We ran r2SCAN+D4 on MgZnTe2 (space group P-4m2) (-0.75% equibiaxial strain in (001)) and found that its energy relative to the unstrained cell is 0.574 meV/atom and its mean in-plane stress, positive in tension is -0.403 GPa.